{"formula": "Pd2CuSn", "sg": "No. 123", "case": "Sn_Pd^{0} center, 32-atom cell, chemical potentials of the pure elements", "xc": "HSE", "remark": "doubtful: it includes the strain energy of another functional's geometry", "formation energy [eV]": 2.06}
{"formula": "Mg4PdAu2", "sg": "No. 166", "xc": "r²SCAN+SOC", "formation energy [eV/atom]": -0.63}
{"formula": "ordered Hf0.5Zr0.5N", "sg": "No. 187", "case": "W_Zr center, 1-in-9 replacement", "xc": "r²SCAN", "substitution energy [eV]": 3.59}
{"formula": "ordered Si0.5Ge0.5", "sg": "No. 146", "case": "Al_Ge center (next to 2 Ge and 2 Si), 1-in-16 replacement", "xc": "r²SCAN", "theoretical gap between filled and empty levels [eV]": 0.000}